{"compound": "P_Ti at the (131) twin boundary in C54 TiSi₂", "system": "occupying the Ti site 2.7 Å away from the GB plane, solute areal density 1/(0.73 nm²), shortest axis a, longest axis c", "method": "r²SCAN", "remark": "not checked against measurements", "segregation energy from substitutional solution in the TiSi₂ bulk (negative when the solute is bound) [eV]": -0.24}